DFT results

Q: What does r2SCAN+rVV10 give for a surface Mo atom (bonded to 10 Mo, and to Nb and Cl of the adsorbate; 0.1 Å above the adsorbate-free surface's top heavy atom; one of 4 alike) beside reacted NbCl5 (split into Cl2Nb (on Mo) and 3 × Cl (on Mo)) on clean (110) surface of molybdenum (surface coverage 0.89 nm⁻²) (remark: other products may be lower)?
A: The shortest bond length Mo-Mo is 2.63 Å, the longest bond length Mo-Mo is 3.18 Å, the bond length Mo-Nb (to the adsorbate) is 2.58 Å and the bond length Mo-Cl (to the adsorbate) is 2.62 Å.